Calculated properties

Within PBEsol on HSE06 geometries, Ba on Hf's site next to a vacancy of O in monoclinic HfO2 (P21/c) (charge +1, spin 1/2, on the O site with 3 Hf at a mean 2.08 Å, about C1 symmetry, nucleus: Hf with 7 O at 2.06 to 2.25 Å, 3.39 Å from the atom with the most spin) (remark: this charge is never the stable one) is found to have a net unpaired spin inside the atomic Voronoi polyhedron of -0.002 electrons.
Sc on Si's site next to interstitial F in 4H-SiC (P63mc) (4H polytype, charge +1, spin 1/2, on the quasi-cubic site of Si, about Cs symmetry, nucleus: Si with 4 C at 1.84 to 1.97 Å and 1 Sc at 2.60 Å, 1.88 Å from the atom with the most spin) was studied in r²SCAN on HSE06 geometries, where its net unpaired spin inside the atomic Voronoi polyhedron equals 0.005 electrons.